* corundum-type Ga2O3: DFT (LDA) cell length a 4.961 Å, c lattice constant 13.33 Å, volumetric mass density 6.574 g/cm3, mean nearest-neighbour distance 1.916 Å, Ga–neighbour distance averaged over the 6 closest atoms 1.987 Å; vs observed: a = 4.979, c = 13.429 Å (α (corundum type), 297 K, X-ray diffraction), density 6.44 g/cm³ (corundum, calculated from unit cell)
* Pb4Al2TaNbO12 [I4/mmm]: SevenNet-l3i5 (machine-learned potential) VRH shear modulus G 92.74 GPa, E_VRH 235.0 GPa, maximum zone-centre vibrational frequency of the computational cell 886.5 cm⁻¹, ΔH_mix relative to Pb2AlTaO6 (P4/mmm) and Pb2AlNbO6 (P4/mmm) -0.085 meV/atom